[HSE12s] L12 VIr3, (311) facet, 3.4 Å thick (remark: doubtful: it includes the strain energy of another functional's geometry): specific surface energy = 3.5 J/m^2
[r2SCAN+D3(BJ)-ATM] RuPt (No. 129), (110) facet, 3.8 Å thick: specific surface energy = 2.8 J/m^2
[PET-MAD-S 1.6 (machine-learned potential)] Nb2Mo2CN3 (No. 10), (110) facet, 10.2 Å thick: specific surface energy = 2.1 J/m^2
[DFT (r2SCAN)] MnCo3Ga2 (No. 65), (010) facet, 17.8 Å thick (remark: doubtful): specific surface energy = 1.4 J/m^2
[hybrid DFT (HSE06)] TiTaW2 (No. 216), (110) facet, 9.0 Å thick (remark: doubtful: it includes the strain energy of another functional's geometry): specific surface energy = 2.8 J/m^2
[HSEsol] Fe2Co2Ni (I4mm), (100) surface, 4.9 Å film (remark: doubtful: it includes the strain energy of another functional's geometry): specific surface energy = 2.4 J/m^2
[DFT (PBEsol)] Ta2Mn3Si (No. 194), (10-10) facet, 4.2 Å thick: specific surface energy = 3.5 J/m^2
[DFT (r2SCAN)] GaAl4PAs4 (No. 44), (100) facet, 4.0 Å thick: specific surface energy = 0.7 J/m^2
[DFT (PBEsol)] FePt4Pd (No. 123), (110) facet, 3.9 Å thick: specific surface energy = 2.3 J/m^2
[r2SCAN+SOC] Sr2Cu2HfSe5 (No. 12), (010) facet, 4.0 Å thick (remark: doubtful: it includes the strain energy of another functional's geometry): specific surface energy = 0.4 J/m^2
[vdW-DF] diindium tritelluride (In2Te3) (No. 167), (10-11) facet, 12.2 Å thick (remark: doubtful: it includes the strain energy of another functional's geometry): specific surface energy = -0.1 J/m^2
[DFT (PBEsol)] Cs5H4Br (C2/m), (010) surface, 9.1 Å film: specific surface energy = 0.2 J/m^2